Computed values

Crystal  Space group  System  Theory  Remark  Result
amorphous Si<sub>3</sub>N<sub>4</sub> with 4.3 NH<sub>2</sub> and 4.3 NH per 100 Å² of surface  -  reaction N-H* + Ru(EtCp)(dmpd) → N-Ru(dmpd)* + EtCpH (Ru(EtCp)(dmpd) = (2,4-dimethylpentadienyl)(ethylcyclopentadienyl)ruthenium), 1.16 nm² slab cell, gas phase at 10 Pa  transition-state theory on r2SCAN+rVV10  this method missed its lab check on sticking probabilities; crowded by its periodic images; its edge-sharing tetrahedra may be unusually reactive; one patch of a glass that a learned potential made; the slab has a lower form; with estimated vibrations  log10 of the net rate per site in s⁻¹, ignoring competing reactions (150 °C) -17.9; log10 of the net rate per site in s⁻¹, ignoring competing reactions (250 °C) -14.4; log10 of the net rate per site in s⁻¹, ignoring competing reactions (350 °C) -12.1; log10 of the net rate per site in s⁻¹, ignoring competing reactions (450 °C) -10.5
neutral I atom interacting with a neutral Bi atom in vacuum  -  head-on approach along the lowest potential curve found, at the stated c.m. energy  scalar-relativistic CCSD(T)  not checked against measurements  distance of closest approach (at 300 eV) 1.064 Å
a-InGaZnO<sub>4</sub> (cooled at 3 K/ps) with interstitial Cl  -  site where it sits as a chloride ion in charge state -1, Cl bonded to Zn at 2.41 Å and In at 2.58 Å, E<sub>F</sub> at the CBM, relative to ½Cl<sub>2</sub>  r2SCAN  a learned potential made the glass; not checked against measurements; one site in one model  formation energy (charge -1) -0.26 eV
cubic Mo  Im-3m  [1-10]-oriented step edge on the (110) face, non-reconstructed (5 5 -2) vicinal slab, 1 ML step height, 7.8 Å terrace width  r2SCAN+rVV10 on rescaled PBEsol geometries  this method missed its lab check  step formation energy per period 820 meV; step formation energy per length 184.2 meV/Å
monocation [VOCl<sub>2</sub>(H<sub>2</sub>O)<sub>3</sub>]⁺ in water solution  -  octahedral coordination, spin singlet  ωB97M-V/SMD//B3LYP-D4 with 12 explicit outer waters  -  total intrinsic atomic orbital charge on the outer waters 0.57 e
non-crystalline In–Ga–Zn oxide with [In]:[Ga]:[Zn] = 2:2:1  -  Ga atom (bonded to 5 O; 2.74 Å from the defect) at interstitial H (charge -1; as H on metal; nearest metals Ga at 1.6 Å, In at 1.9 Å, Ga at 2.7 Å, Zn at 3.1 Å and Ga at 3.2 Å)  r2SCAN  such values missed their lab check; a learned potential made the glass; usually not the lowest form at this charge  quadrupole coupling C_Q of ⁷¹Ga -16.9 MHz; field-gradient asymmetry η 0.59
N vacancy near the pseudomorphic Al<sub>0.25</sub>Ga<sub>0.75</sub>N/GaN(0001) interface  -  1.6 Å into the GaN from interface 1 (Ga-face (0001) GaN against Al<sub>0.25</sub>Ga<sub>0.75</sub>N), site bonded to 4 Ga  HSE06  one site in one model; a metastable level; this method missed its lab check  transition level above valence band of GaN (+3/+2) 0.50 eV; transition level below conduction band of GaN (+3/+2) 2.71 eV; transition level above valence band of Al0.25Ga0.75N (+3/+2) 0.73 eV; transition level below conduction band of Al0.25Ga0.75N (+3/+2) 2.99 eV; transition level above valence band of GaN (+2/+1) 0.41 eV; transition level below conduction band of GaN (+2/+1) 2.80 eV
the gas-phase reaction ZnCl(OSiH3) → ZnCl + OSiH3  -  -  a collision-limit estimate on ωB97M(2)//PBE0-D3(BJ)  not checked against measurements  log10 of an upper bound on the high-pressure rate constant in s⁻¹ (200 °C) -30.0; log10 of an upper bound on the high-pressure rate constant in s⁻¹ (300 °C) -21.6; log10 of an upper bound on the high-pressure rate constant in s⁻¹ (400 °C) -15.7
amorphous hydrogenated silicon nitride (SiN:H) with 20 atomic percent hydrogen (simulation cell Si<sub>44</sub>N<sub>62</sub>H<sub>26</sub>)  -  reaction Si-H + HBr → Si-Br + H2 of one molecule with one Si-H bond, one representative 1.48 Å bond, attacked Si coordinated by 2 H and 2 N, leaving H by 1 Si  rev-vdW-DF2 on r2SCAN+rVV10 geometries  barely checked against measurements; the glass is a bond-switching model; other bonds change too; probably about 0.2 eV too low, to judge by coupled cluster on molecules  transition-state energy (relative to the free gas and the empty glass) 1.80 eV; activation barrier (from the molecule's lowest state beside the bond) 0.10 eV
Li2Ga  Cmcm  r2SCAN structure, axes c < a < b  r2SCAN  -  mean Fermi velocity 9.48 ×10⁵ m/s
WN  Pm-3m  Ru on W's site  RPBE on r2SCAN geometries  not checked against measurements  solution energy (against bulk Ru and bulk W) 1.39 eV
clean (110)-oriented RuAl surface  -  C atom (bonded to 2 O and C, and to Ru of the surface) of intact adsorbed EtCOOH, surface concentration Γ = 1.00 nm⁻²  r2SCAN on r2SCAN+rVV10 geometries  -  Bader charge of C (ground state) 0.90 e; Bader charge of C (with the core hole, counting its charge) -0.01 e; adsorbate's gain of Bader electrons with the core hole (which overstates the charge transfer) 0.82
alpha-Ga<sub>2</sub>O<sub>3</sub>  R-3c  nitrogen interstitial (N<sub>i</sub>)  r2SCAN  -  Bader charge of the N atom (defect charge +5) 0.92 e; Bader charge of the N atom (defect charge +3) 0.39 e; Bader charge of the N atom (defect charge +1) -0.20 e; Bader charge of the N atom (defect charge 0) -0.63 e; Bader charge of the N atom (defect charge -1) -0.94 e
alpha-quartz SiO<sub>2</sub>  P3<sub>2</sub>21  oxygen-site sulfur (S<sub>O</sub>)  DD-RSH-CAM  the carriers may be the host's own; a charge may not be stable  highest stable charge 2 e
wurtzite ZnO  P63mc  Al on Zn's site next to a vacancy of Zn, charge +1, spin 1, about Cs symmetry, nucleus: O with 4 Zn at 1.95 to 1.98 Å, 3.03 Å from the atom with the most spin, mean of 2 alike  DD-PBE0 on HSE06 geometries  -  isotropic ¹⁷O hyperfine coupling a -1.68 MHz; axial ¹⁷O hyperfine coupling b (A∥ = a + 2b) -2.84 MHz; quadrupole coupling eQVzz/h of ¹⁷O -0.60 MHz; net spin on the atom (in its Voronoi cell) 0.030 electrons
one absorbed water molecule (undissociated or split into a hydroxyl pair) in an amorphous oxide with cation ratio In:Ga:Zn = 2:3:1  -  at a site beside a void where it rests at charge 0 as two hydroxyls, with O bonded to Zn at 2.03 Å, In at 2.17 Å, In at 2.49 Å, and O bonded to Zn at 2.00 Å, In at 2.18 Å, In at 2.29 Å, Fermi level at the conduction band minimum, against water vapour  DD-PBE0  a learned potential made the glass; not checked against measurements, and a related check on crystals missed; without dispersion; one site in one model  formation energy (charge 0) -1.16 eV
0°-aligned WS<sub>2</sub>/WS<sub>2</sub> bilayer (bottom layer AbA, top layer BcB)  -  biaxial strain ε = -2%, site order: bottom to top, uppercase = anion  r2SCAN+rVV10  not checked against measurements  interlayer spacing between the facing atomic planes 3.162 Å; electrostatic potential step (vacuum above minus below) -46.9 mV; interlayer shear mode of rigid layers 16.1 cm-1; interlayer breathing mode of rigid layers 28.6 cm-1; splitting of the top two valence bands at K 52 meV; mean electrostatic potential at the upper layer's atoms minus the lower's -45.8 mV
single Nb atom on a freestanding h-BN sheet, one layer thick, with one N atom removed  -  adsorption from the upper side, relaxed  r2SCAN+rVV10  this method missed its lab check  height above the sheet's mid-plane 1.85 Å
amorphous Ga-Zn mixed oxide with a molar Ga-to-Zn ratio of 1:5  -  H atom (neighbours Ga at 1.64 Å (which has 3 O), Zn at 1.79 Å (3 O); nearest O at 2.73 and 2.77 Å) at an O vacancy holding one H (charge +1; as H on metal; the missing O was bonded to 1 Ga and 2 Zn; nearest metals Ga at 1.9 Å, Zn at 2.0 Å, Zn at 2.6 Å, Zn at 2.8 Å and Zn at 2.9 Å)  r2SCAN  such values missed their lab check, which had only other elements; a learned potential made the glass; includes a lasting rearrangement of the glass  quadrupole coupling C_Q of ²H 0.074 MHz; field-gradient asymmetry η 0.20
amorphous Al<sub>2</sub>O<sub>3</sub> surface with an F coverage of 7.2 nm⁻²  -  reaction Al* + 3 F* + 3 HI(g) → Al vacancy + AlI3(g) + 3 HF(g) at a top Al atom (originally bonded to 2 O and 2 F), 1.11 nm² surface cell  ωB97M-V//r2SCAN+rVV10  r2SCAN+rVV10 missed its lab check on which materials etch; one patch of a glass that a learned potential made; the surface is metastable, as it has a lower form  overall reaction energy per atom removed 4.12 eV
hexagonal La<sub>2</sub>RhSi<sub>3</sub> (lanthanum rhodium silicide)  P6/mmm  structure optimized with r2SCAN  r2SCAN+SOC + Boltzmann transport with a constant mean free path  the same calculation in r2SCAN missed its lab check  apparent carrier density from the size of the mean Hall coefficient at 295 K 0.984 ×10²² cm⁻³; Hall mobility at 295 K per nm of mean free path 2.00 cm²/(V s)
cubic Ge  Fd-3m  phosphorus replacing germanium at the intrinsic stacking fault on the (111) plane, defect charge of +1  PBEsol on rescaled r2SCAN geometries (VASP)  not checked against measurements  segregation energy (on the site nearest the fault plane, negative if bound) -0.029 eV
cubic intermetallic RhAl  Pm-3m  chemical (antisite) disorder, degree of long-range order η = 0.51, 1 for perfect order, 0 for a random alloy  r2SCAN on PBEsol geometries  the lattice partly rebuilt itself on relaxing; a cell changed shape, which a film might not allow; not fully relaxed  density of states at the Fermi level 0.46 states/(eV atom); energy above the perfect crystal 0.420 eV/atom
otherwise H-saturated Si(110) surface  -  band of the umbrella of GeH3 bonded to Si (one mode per cell) at the reacting site after the step GeH4(g) → GeH3* + H* (at two bonded surface atoms (bare Si and bare Si)), cell area 1.3 nm²  PBEsol  not checked against measurements; the product may have lower forms  infrared intensity (per cell, field normal to the surface) 66 km/mol
gaseous Rh(hfac)(C2H4)  -  name: (ethylene)(hexafluoroacetylacetonato)rhodium  ωB97M-V//ωB97X-D3(BJ)  not checked against measurements  vertical ionization energy 8.10 eV; adiabatic ionization energy 7.90 eV; vertical electron affinity 1.21 eV; adiabatic electron affinity 1.82 eV; anion vertical detachment energy 2.28 eV
oxygen vacancy complexed with hydrogen in the vicinity of the interface of amorphous Al<sub>2</sub>O<sub>3</sub> with bixbyite-type In<sub>2</sub>O<sub>3</sub>(001)  -  d<sub>int</sub> = 0.1 Å (in a-Al<sub>2</sub>O<sub>3</sub>, from interface #1)  HSE06  one site in one model; the passivant doesn't stay bonded at the defect; this method missed its lab check  isotropic In-115 hyperfine coupling of the atom with the most spin (charge state +2) 3861.3 MHz
fluorinated (-111)-oriented slab of monoclinic HfO<sub>2</sub> with 18.3 × 10¹⁴ fluorine atoms per cm²  -  etch step *HfF5 + HCl(g) → *HfF5-Cl + H (on 1 F) (HCl splitting its H-Cl bond), 1.31 nm² surface cell  ωB97M-V//r2SCAN+rVV10  not checked against measurements; the surface is metastable, as it has a lower form  activation barrier (from the adsorbed state) 0.98 eV; transition-state energy (relative to the separated reactants) 0.60 eV; overall barrier (largest rise from any state to a later one) 0.98 eV
the gas-phase dissociative ionization e⁻ + Li(OH) → Li + OH⁺ + 2 e⁻  -  -  PBE0-D3(BJ)//ωB97X-D3(BJ)  not checked against measurements  thermochemical threshold energy at 0 K 17.05 eV
reaction Ni(dmap)2* → Ni(dmap)* + dmap* on Si-terminated NiSi2(111)  -  dmap: 1-dimethylamino-2-propoxide  RPBE//rev-vdW-DF2  -  activation barrier from the adsorbed reactant 0.76 eV; energy of the transition state relative to the gas-phase reactant 0.81 eV
additional ruthenium atom in the amorphous Ga<sub>2</sub>O<sub>3</sub> matrix  -  total charge +1, E<sub>F</sub> halfway between the band edges, sample mean over cells with the metal at each cell's lowest-energy site  r2SCAN  not checked against measurements; a learned potential made the glass; an electronic state is unsure  solution energy (against bulk Ru) 1.32 eV; solution energy (against a free Ru atom) -4.95 eV
CH<sub>2</sub>NH<sub>2</sub>/HfSi(210) (Si termination, lattice parameters b < c < a)  -  -  RPBE//rev-vdW-DF2  the same calculation in rev-vdW-DF2 missed its lab check  formation energy (against CH4(g), NH3(g) and H2(g)) 1.38 eV
the reaction EtCpH* → (EtCp)* + H* on Ni/Si-terminated NiSi(111)  -  EtCpH: 1-ethylcyclopentadiene  r2SCAN+rVV10//rev-vdW-DF2  not checked against measurements  reaction energy (each species adsorbed separately) -0.61 eV